Computed values

Compound & Case & Functional & Remark & Result \\
\hline
HfO₂, tetragonal, S.G. P42/nmc, cation sites 3.12% Sc and 3.12% P & cell and ions relaxed to zero stress, single Hf₃₀ScPO₆₄ SQS cell & HSE06 & not checked against measurements; the tetragonal cell is distorted, and is tetragonal only on average & theoretical VBM–CBM gap (counting any defect levels) 6.2 eV \\
β-Si₃N₄(0001) (6.0 NH₂/nm², 6.0 NH/nm²) & surface N atom (bonded to H and Si, and to Ta of the adsorbate; accepting an H bond from N, donating an H bond to N; 0.1 Å above the adsorbate-free surface's top heavy atom) beside the adsorbed product of the step N-H* + Ta(NtBu)(NEt2)3 → N-Ta(NtBu)(NEt2)2* + HNEt2, 0.67 nm⁻² coverage & r²SCAN on r²SCAN+rVV10 geometries & the product may have lower forms & ground-state partial charge on N from Bader analysis -1.78 e; QTAIM charge of N in the presence of the core hole, including the hole's charge -1.47 e \\